{"formula": "AlN (0001) bearing three F atoms for each four Al atoms of the top layer", "case": "recoil ejection of AlF2 from the surface, AlF2 kicked as a unit along the outward surface normal, shared ligands included, bound by 3 Al-N and 2 F-Al bonds, Al 1.69 Å below the topmost atom, 1.00 nm² supercell, T = 0 K", "xc": "r2SCAN meta-GGA", "mean partial charge from Bader analysis on the nitrogen attached to it before momentum transfer [e]": -2.36}